Computed values

Crystal; Case; Method; Remark; Mass-weighted distortion ΔQ (+1/-1) [amu^½ Å]
interstitial H near the interface of amorphous HfO2 on amorphous InGaZnO4; 1.0 Å into the amorphous InGaZnO4 from interface 2, bonded to 1 O at charge +1, bonded to 1 Hf + 2 Zn at charge -1; HSE06; "one site in one model; one charge is only metastable; this method missed its lab check; includes rebonding"; 10.4